| formula | system | theory | remark | result |
|---|---|---|---|---|
| O-adsorbed NiSi(010) (10.6 atoms/nm² on the bare surface, Pnma setting with b shortest) | reaction 1/2 O2(g) → O(surface), cell area 1.13 nm² | rev-vdW-DF2//r²SCAN+rVV10 | not checked against measurements; a rebuilt layer, which a real surface needn't reach; the starting surface has a lower form | mean reaction energy (from zero up to this coverage) -3.89 eV; mean reaction energy (from 7.1 per nm² up to this coverage) -4.14 eV |
| I-covered InP(110) at a coverage of 10.9 I atoms/nm², starting from the clean surface | reaction 1/2 I2(g) → I(surface), cell area 1.47 nm² | rev-vdW-DF2//r²SCAN+rVV10 | r2SCAN+rVV10 missed its lab check on metals; a rebuilt layer, which a real surface needn't reach | mean reaction energy (from zero up to this coverage) -0.96 eV; mean reaction energy (from 8.2 per nm² up to this coverage) -0.52 eV |
| half-OH, half-H terminated Ge(100)-(2×1) surface (one of each per dimer, every OH on the same side of the row) with Cl in place of 2.3 OH per nm² | reaction OH(surface) + HCl(g) → Cl(surface) + H2O(g), cell area 1.28 nm² | HSE06//r²SCAN+rVV10 | r2SCAN+rVV10 missed its lab check on metals | mean reaction energy (from zero up to this coverage) -0.61 eV; mean reaction energy (from 1.6 per nm² up to this coverage) -0.59 eV |
| initially unpassivated tungsten (110) surface with sulfur adsorbed to an areal density of 3.5 atoms/nm² | reaction 1/2 S2(g) → S(surface), cell area 0.85 nm² | rev-vdW-DF2//r²SCAN+rVV10 | r2SCAN+rVV10 missed its lab check | mean reaction energy (from zero up to this coverage) -3.93 eV; mean reaction energy (from 1.2 per nm² up to this coverage) -4.00 eV |
| initially bare α-Al2O3(1-102) with 0.8 × 10¹⁴ O atoms/cm² each replaced by 2 Cl | reaction O(surface) + 2 HCl(g) → 2 Cl(surface) + H2O(g), cell area 1.22 nm² | r²SCAN+rVV10 | not checked against measurements | mean reaction energy (from zero up to this coverage) -1.14 eV |
| H-covered GaAs(110) at a coverage of 5.9 H atoms/nm², starting from the clean surface | reaction H(g) → H(surface), cell area 1.35 nm² | RPBE//r²SCAN+rVV10 | r2SCAN+rVV10 missed its lab check on metals | mean reaction energy (from zero up to this coverage) -2.25 eV |
| initially bare Si(111), with adatoms and rest atoms (2×2), after adsorbing 10.4 Cl per nm² | reaction 1/2 Cl2(g) → Cl(surface), 1.53 nm² cell | HSE06//r²SCAN+rVV10 | r2SCAN+rVV10 missed its lab check on metals; a rebuilt layer, which a real surface needn't reach | mean reaction energy (from zero up to this coverage) -2.32 eV; mean reaction energy (from 7.8 per nm² up to this coverage) -1.66 eV |
| initially unpassivated rhodium (111) surface with bromine adsorbed to an areal density of 12.1 atoms/nm² | reaction HBr(g) → Br(surface) + 1/2 H2(g), cell area 0.75 nm² | r²SCAN+rVV10 | this method missed its lab check; a rebuilt layer, which a real surface needn't reach; r2SCAN+rVV10's magnetism here may be an artefact | mean reaction energy (from zero up to this coverage) -0.90 eV |
| diamond(111), with one H on each top C atom, after adsorbing 18.3 O per nm² | reaction H2O(g) → O(surface) + H2(g), cell area 0.88 nm² | r²SCAN+rVV10 | this method missed its lab check on metals | mean reaction energy (from zero up to this coverage) 0.97 eV |
| Cl-covered In0.5Ga0.5As(110) at a coverage of 4.1 Cl atoms/nm², starting from the clean surface | reaction HCl(g) → Cl(surface) + 1/2 H2(g), cell area 1.46 nm² | r²SCAN+rVV10 | this method missed its lab check on metals; a rebuilt layer, which a real surface needn't reach; the alloy is an ordered stand-in | mean reaction energy (from zero up to this coverage) -0.95 eV |
| initially bare Mo(211), after adsorbing 2.1 S per nm² | reaction S(g) → S(surface), 0.97 nm² cell | RPBE//r²SCAN+rVV10 | r2SCAN+rVV10 missed its lab check; r2SCAN+rVV10's magnetism here may be an artefact | mean reaction energy (from zero up to this coverage) -5.41 eV |
| initially bare cubic TaN(100), after adsorbing 5.2 F per nm² | reaction F(g) → F(surface), 0.77 nm² cell | RPBE//r²SCAN+rVV10 | not checked against measurements; r2SCAN+rVV10's magnetism here may be an artefact; the starting surface has a lower form | mean reaction energy (from zero up to this coverage) -5.24 eV |
| initially bare Pd(111), after adsorbing 11.4 Br per nm² | reaction Br(g) → Br(surface), 0.79 nm² cell | RPBE//r²SCAN+rVV10 | r2SCAN+rVV10 missed its lab check; a rebuilt layer, which a real surface needn't reach; its electronic state is in doubt; r2SCAN+rVV10's magnetism here may be an artefact | mean reaction energy (from zero up to this coverage) -1.75 eV |
| Br-covered ZrN(100) at a coverage of 14.3 Br atoms/nm², starting from the clean surface | reaction 1/2 Br2(g) → Br(surface), cell area 0.84 nm² | RPBE//r²SCAN+rVV10 | not checked against measurements; a rebuilt layer, which a real surface needn't reach; its electronic state is in doubt | mean reaction energy (from zero up to this coverage) -1.43 eV; mean reaction energy (from 9.5 per nm² up to this coverage) -1.11 eV |
| β-Si3N4(0001) with 6.0 OH and 6.0 NH per nm², after replacing 4.0 OH per nm² by Br | reaction OH(surface) + HBr(g) → Br(surface) + H2O(g), 1.50 nm² cell | r²SCAN+rVV10 | not checked against measurements; the starting surface has a lower form | mean reaction energy (from zero up to this coverage) 0.33 eV; mean reaction energy (from 2.0 per nm² up to this coverage) 0.32 eV |
| initially unpassivated gold (100) surface with chlorine adsorbed to an areal density of 8.9 atoms/nm² | reaction 1/2 Cl2(g) → Cl(surface), cell area 1.34 nm² | r²SCAN+rVV10 | this method missed its lab check; a rebuilt layer, which a real surface needn't reach | mean reaction energy (from zero up to this coverage) -1.17 eV; mean reaction energy (from 5.9 per nm² up to this coverage) -0.53 eV |
| initially unpassivated aluminum (100) surface with bromine adsorbed to an areal density of 3.1 atoms/nm² | reaction HBr(g) → Br(surface) + 1/2 H2(g), cell area 1.27 nm² | RPBE//r²SCAN+rVV10 | r2SCAN+rVV10 missed its lab check; a rebuilt layer, which a real surface needn't reach | mean reaction energy (from zero up to this coverage) -1.13 eV |
| 4H-SiC(0001), with one H on each top Si atom, after adsorbing 6.1 HCl per nm² | reaction HCl(g) → HCl(surface, split or whole), 0.98 nm² cell | RPBE//r²SCAN+rVV10 | r2SCAN+rVV10 missed its lab check on metals; a rebuilt layer, which a real surface needn't reach; on the hexagonally stacked one of this polytype's two terraces | mean reaction energy (from zero up to this coverage) -0.26 eV; mean reaction energy (from 4.1 per nm² up to this coverage) -0.34 eV |
| tetragonal SrTiO3(001) with SrO termination, initially bare, after uptake of 9.9 HBr/nm² | reaction HBr(g) → HBr(surface, split or whole), cell area 1.21 nm² | RPBE//r²SCAN+rVV10 | not checked against measurements; a lower structure may exist; a rebuilt layer, which a real surface needn't reach | mean reaction energy (from zero up to this coverage) -1.43 eV; mean reaction energy (from 7.4 per nm² up to this coverage) -0.97 eV |
| NH2/H-terminated GaN(10-10) (NH2 on every top Ga, H on every top N) with 6.1 NH2 nm⁻² exchanged for F | reaction NH2(surface) + 1/2 F2(g) → F(surface) + 1/2 N2(g) + H2(g), cell area 0.99 nm² | RPBE//r²SCAN+rVV10 | not checked against measurements | mean reaction energy (from zero up to this coverage) -2.73 eV |
| initially bare Cu2O(111) with 4.8 O per nm² removed and 2 Cl put in place of each | reaction O(surface) + Cl2(g) → 2 Cl(surface) + 1/2 O2(g), cell area 1.24 nm² | r²SCAN+rVV10 | not checked against measurements; a rebuilt layer, which a real surface needn't reach | mean reaction energy (from zero up to this coverage) -1.77 eV |
| initially bare α-quartz SiO2(0001), closed by siloxane bridges, after replacing 7.0 O per nm² by S | reaction O(surface) + 1/2 S2(g) → S(surface) + 1/2 O2(g), 1.44 nm² cell | RPBE//r²SCAN+rVV10 | not checked against measurements | mean reaction energy (from zero up to this coverage) 2.66 eV |
| initially unpassivated cobalt (0001) surface with chlorine adsorbed to an areal density of 6.3 atoms/nm² | reaction 1/2 Cl2(g) → Cl(surface), cell area 0.63 nm² | RPBE//r²SCAN+rVV10 | r2SCAN+rVV10 missed its lab check | mean reaction energy (from zero up to this coverage) -1.85 eV; mean reaction energy (from 4.8 per nm² up to this coverage) -1.81 eV |
| hydroxylated monoclinic ZrO2(001), with 7.5 bridging OH per nm², after replacing 7.5 OH per nm² by F | reaction OH(surface) + 1/2 F2(g) → F(surface) + 1/2 O2(g) + 1/2 H2(g), 1.07 nm² cell | rev-vdW-DF2//r²SCAN+rVV10 | not checked against measurements | mean reaction energy (from zero up to this coverage) -0.67 eV |